Computed values

[TASK] substitutional N on an O site with added F near the amorphous Al2O3/amorphous InGaZnO4 interface, d_int = 6.5 Å (in a-InGaZnO4, from interface #1) (remark: one site in one model; a metastable level in HSE06; the glass itself may hold the carrier; includes a wider rearrangement of the stack; its depth differs with its charge; the same calculation in HSE06 missed its lab check): (+3/+2) charge transition level above the a-InGaZnO4 VBM = 1.59 eV